DFT results

the reaction cyclo[CH(O)CHCHCHCH]* → CHCHCHCHCHO* on Rh(111)
functional: optB88-vdW//rev-vdW-DF2
remark: not checked against measurements
reaction energy relative to isolated adsorbed species, without coadsorbate interactions: -0.37 eV

amorphous InGaZnO4 with 6.9 OH/nm², reaction [C4H9S]* + Ru(tmm)(CO)3 → [C4H9S]Ru(tmm)(CO)2* + CO (Ru(tmm)(CO)3 = tricarbonyl(trimethylenemethane)ruthenium) at a full inhibitor layer of butanethiol (bound by BuSH + OH* → C4H9S* + H2O; 5.2 per nm²), less one molecule per cell,, 1.16 nm² of surface per supercell
functional: optB88-vdW//r²SCAN+rVV10
remark: not checked against measurements; one patch of a glass that a learned potential made; the separated products may be too high; the slab has a lower form
reaction energy to the fully separated products, referenced to the separated reactants: 1.01 eV

CH3CH(CH3)NC(CH3)NC(CH2)CH3* → CH3CH(CH3)NC(CH3)NC(CH)CH3* + H* on Co/Si-terminated CoSi(100)
functional: r²SCAN+rVV10//rev-vdW-DF2
remark: not checked against measurements; the slab's lower magnetic state isn't used
reaction energy relative to isolated adsorbed species, without coadsorbate interactions: 1.06 eV

pristine TiN(100), reaction butanal → C4H7O* + H* (by C-H scission, on the surface's metal atoms), 1.16 nm² of surface per supercell
functional: r²SCAN+rVV10
remark: not checked against measurements
ΔE, separated reactants → adsorbed products: -1.45 eV

SiCl2OC(CH3)(CHC(CH3)(O))(ads) → SiClOC(CH3)(CHC(CH3)(O))(ads) + Cl(ads) on NiSi(111) (Ni/Si-terminated)
functional: r²SCAN+rVV10//rev-vdW-DF2
remark: not checked against measurements; the surface itself rearranges
reaction energy relative to isolated adsorbed species, without coadsorbate interactions: -0.22 eV

amorphous HfO2 with 6.7 OH/nm², reaction [C6H6N]* + HfI4 → I* + [C6H6N]HfI3 at a full inhibitor layer of aniline (bound by aniline + OH* → C6H6N* + H2O; 4.2 per nm²), less one molecule per cell,, 1.19 nm² of surface per supercell
functional: HSE06-D3(BJ)//r²SCAN+rVV10
remark: not checked against measurements; one patch of a glass that a learned potential made
reaction energy to the fully separated products, referenced to the separated reactants: 0.04 eV

the reaction CHCNH2* → CCNH2* + H* on Co(0001)
functional: r²SCAN+rVV10//rev-vdW-DF2
remark: not checked against measurements
reaction energy relative to isolated adsorbed species, without coadsorbate interactions: 0.34 eV

H-elimination step cyclo[CH2CH2CH2CH2CH2CH2CHCH]* → cyclo[CH2CH2CH2CHCH2CH2CHCH]* + H* on an IrAl(110) slab with Al/Ir termination
functional: rev-vdW-DF2
remark: not checked against measurements
reaction energy relative to isolated adsorbed species, without coadsorbate interactions: 0.41 eV

bare W(110) surface, reaction SiMe2(nBu)(NMe2) → C8H20NSi* + H* (by C-H scission; SiMe2(nBu)(NMe2) = butyl(dimethylamino)dimethylsilane), 1.13 nm² of surface per supercell
functional: RPBE//r²SCAN+rVV10
remark: not checked against measurements
adsorbed-product state energy with respect to the isolated reactants (with annealing of the surface): -0.14 eV

the reaction CNH2* → CNH* + H* on Sc/Si-terminated ScSi(010) (axes c < a < b)
functional: optB88-vdW//rev-vdW-DF2
remark: not checked against measurements; the program warned about an electronic state
reaction energy relative to isolated adsorbed species, without coadsorbate interactions: -0.78 eV

Si2N2O glass, reaction Si-N + HBr → Si-Br + H-N of one molecule with one Si-N bond, a single 1.75 Å bond taken as typical, Si under attack has 2 Si–O and 2 Si–N bonds, leaving N bridges 3 Si with angles of 131° and 132° to the attacked bond
functional: r²SCAN on r²SCAN+rVV10 geometries
remark: the same calculation in r2SCAN+rVV10 missed its lab check on reaction energies; a learned potential made the glass
overall reaction energy from the free gas molecule and guest-free glass to the product (negative if downhill): 2.23 eV

H2O(a) + I(a) → HI(a) + OH(a) on tetragonal WSi2(112) (Si-terminated)
functional: rev-vdW-DF2
remark: not checked against measurements
reaction energy relative to isolated adsorbed species, without coadsorbate interactions: 0.34 eV

reaction Ti(N(CH3)2)3(Cp)* + H* → Ti(N(CH3)2)2(Cp)* + HN(CH3)2* on Al-terminated γ-TiAl(110)
functional: optB88-vdW//rev-vdW-DF2
remark: this method puts whole depositions too far uphill
reaction energy relative to isolated adsorbed species, without coadsorbate interactions: -1.10 eV

bare Mo(110) surface, reaction Ru(EtCp)2 → C14H17Ru* + H* (by C-H scission; Ru(EtCp)2 = bis(ethylcyclopentadienyl)ruthenium) at a full inhibitor layer of 3-hexyne (bound by hexyne → C6H9* + ½ H2; 3.3 per nm²), 1.54 nm² of surface per supercell
functional: r²SCAN+rVV10
remark: not checked against measurements; the inhibitors move aside, over an unknown barrier
ΔE, separated reactants → adsorbed products: 0.15 eV

amorphous SiO2 with 4.1 OH per nm², reaction [C2H3O2]* + HfCp(NMe2)3 → NMe2* + [C2H3O2]Hf(C5H5)(NMe2)2 (HfCp(NMe2)3 = (cyclopentadienyl)tris(dimethylamido)hafnium) at a full inhibitor layer of acetic acid (bound by AcOH + OH* → C2H3O2* + H2O; 3.4 per nm²), less one molecule per cell,, 1.45 nm² cell
functional: r²SCAN+rVV10
remark: not checked against measurements; one patch of a glass that a learned potential made; the separated products may be too high; the slab has a lower form
reaction energy to the fully separated products, referenced to the separated reactants: -0.38 eV

(0001) face of 4H-SiC with a single hydrogen atom on every outermost silicon, reaction Si-H* + MoOCl4 → Si-MoOCl3* + HCl, 0.98 nm² of surface per supercell
functional: rev-vdW-DF2//r²SCAN+rVV10
remark: not checked against measurements; on the hexagonally stacked one of this polytype's two terraces; the product isn't quite the equation's
reaction energy to the fully separated products, referenced to the separated reactants: 1.75 eV

SiBrCH3* → CH3* + SiBr* on Si-terminated C54-TiSi2(111)
functional: rev-vdW-DF2
remark: not checked against measurements
reaction energy relative to isolated adsorbed species, without coadsorbate interactions: 0.39 eV

reaction Mo(N(CH3)2)(NH)* → Mo(N(CH3)2)* + NH* on Mo/N-terminated β-Mo2N(001)
functional: RPBE//rev-vdW-DF2
remark: this method puts whole depositions too far uphill
reaction energy relative to isolated adsorbed species, without coadsorbate interactions: 0.81 eV

bare Cu(111), reaction [C6H5S]* + Ru(EtCp)2 → EtCp* + [C6H5S]Ru(EtCp) (Ru(EtCp)2 = bis(ethylcyclopentadienyl)ruthenium) at a full inhibitor layer of benzenethiol (bound by PhSH → C6H5S* + ½ H2; 5.4 per nm²), 1.48 nm² cell
functional: rev-vdW-DF2//r²SCAN+rVV10
remark: not checked against measurements; a surface atom is drawn up, over an unknown barrier
reaction energy to the fully separated products, referenced to the separated reactants: 3.55 eV

hydrogenated a-SiCN containing 21 atom % H (Si46N32C26H28 supercell), reaction Si-H + HF → Si-F + H2 of one molecule with one Si-H bond, at one 1.49 Å bond picked as typical, with the attacked Si bonded to H at 1.49, N at 1.87, C at 1.88 and C at 1.98 Å, and the leaving H to 1 Si
functional: r²SCAN+rVV10
remark: this method missed its lab check on reaction energies; the glass is a bond-switching model; this glass's gap and easiest reactions may be those of defects
overall reaction energy from the separated molecule and glass to the reacted glass and gaseous by-product (negative if exothermic): -1.52 eV

dissociation of adsorbed CH3CHC into adsorbed CH2CHC and H on Ir(111)
functional: r²SCAN+rVV10//rev-vdW-DF2
remark: not checked against measurements
reaction energy relative to isolated adsorbed species, without coadsorbate interactions: -0.01 eV

CH2CNH_ads → CH2CN_ads + H_ads on silicon-terminated TaSi2(10-12)
functional: RPBE//rev-vdW-DF2
remark: not checked against measurements
reaction energy relative to isolated adsorbed species, without coadsorbate interactions: 0.24 eV

bare Ru(0001) surface, reaction Ru(tmm)(CO)3 → Ru(tmm)(CO)2* + CO* (Ru(tmm)(CO)3 = tricarbonyl(trimethylenemethane)ruthenium) at a full inhibitor layer of hexanethiol (bound by HexSH → C6H13S* + ½ H2; 5.7 per nm²), less one molecule per cell,, 1.57 nm² of surface per supercell
functional: optB88-vdW//r²SCAN+rVV10
remark: not checked against measurements; the inhibitors move aside, over an unknown barrier
ΔE, separated reactants → adsorbed products: -0.73 eV

adsorbate-free Si(001)-2×1 with one Sb atom on the nearest crystallographically similar top site not bonded to the site, reaction PH3(g) → PH2* + H* (dissociative adsorption) at the two atoms of one dimer (bare Si and bare Si), slab model with a 2.36 nm² lateral cell
functional: HSE06-D3(BJ)//r²SCAN+rVV10
remark: not checked against measurements
product energy referenced to the separated reactants: -2.50 eV

the reaction Ru(Me-amd)(CO)* → Ru(Me-amd)* + CO* on Al-terminated RuAl(100), Me-amd: N,N'-dimethylacetamidinate
functional: r²SCAN+rVV10//rev-vdW-DF2
remark: this method puts whole depositions too far uphill
reaction energy relative to isolated adsorbed species, without coadsorbate interactions: 2.41 eV

the reaction CoH* → Co* + H* on Al/Co-terminated CoAl(110)
functional: optB88-vdW//rev-vdW-DF2
remark: this method puts whole depositions too far uphill; the program warned about an electronic state
reaction energy relative to isolated adsorbed species, without coadsorbate interactions: -0.38 eV

Al(CH3)2Cl2_ads → Al(CH3)2Cl_ads + Cl_ads on aluminum-terminated Al3Ti(110)
functional: r²SCAN+rVV10//rev-vdW-DF2
remark: this method puts whole depositions too far uphill; an adsorbate has partly split
reaction energy relative to isolated adsorbed species, without coadsorbate interactions: 0.12 eV

carbon-doped oxide (SiCOH) with one CH3 per Si (amorphous Si22C22O33H66 model), reaction Si-CH3 + H2O → Si-OH + CH4 of one molecule with one Si-CH3 bond, averaged over 3 representative bonds
functional: rev-vdW-DF2 on r²SCAN+rVV10 geometries
remark: the same calculation in r2SCAN+rVV10 missed its lab check on reaction energies; the glass is a bond-switching model
overall reaction energy from the separated molecule and glass to the reacted glass and gaseous by-product (negative if exothermic): -1.10 eV

decomposition of surface-bound Al(C2H5)Br2 to surface-bound AlBr2 and C2H5 on aluminum-terminated Al3Ta(110)
functional: r²SCAN+rVV10//rev-vdW-DF2
remark: this method puts whole depositions too far uphill
reaction energy relative to isolated adsorbed species, without coadsorbate interactions: 0.62 eV

(2×1)-reconstructed Si(100) with each dimer capped by one NH2 and one H (NH2 groups all on the same side of the row), reaction NH2* + aniline → NHPh* + NH3, 1.18 nm² of surface per supercell
functional: HSE06-D3(BJ)//r²SCAN+rVV10
remark: not checked against measurements
ΔE, separated reactants → adsorbed products: -0.64 eV
reaction energy to the fully separated products, referenced to the separated reactants: -0.28 eV
energy required to desorb the gaseous product: 0.36 eV

the reaction SiF3I* → SiF3* + I* on Si-terminated NiSi2(111)
functional: optB88-vdW//rev-vdW-DF2
remark: not checked against measurements
reaction energy relative to isolated adsorbed species, without coadsorbate interactions: -1.04 eV

fluorinated anatase TiO2(101), with 5.2 terminal F and 5.2 bridging F per nm², etch step *TiF2 + HCl(g) → *TiF2-Cl + H (on 1 F) (HCl splitting its H-Cl bond), simulation box with 1.16 nm² in-plane area
functional: r²SCAN+rVV10
remark: not checked against measurements; other bonds change too; the product isn't quite the equation's
relative energy of the product (separated reactants = 0): 0.01 eV